r²SCAN on r²SCAN+rVV10 geometries gives a surface Ru atom (bonded to H and 9 Ru, and to Si of the adsorbate; 0.1 Å above the adsorbate-free surface's top heavy atom; one of 2 alike) beside reacted SiH2(NEt2)2 (split into C8H20N2Si (on Ru) and 2 × H (on Ru)) on bare Ru(0001) slab (surface concentration Γ = 0.63 nm⁻²) (remark: other products may be lower) a Ru Bader charge (ground state) of -0.22 e, a Bader charge of Ru with the core hole (hole charge included) of -0.49 e and an initial-state Ru 3d5/2 CLS range over like atoms (max − min) of 0.08 eV.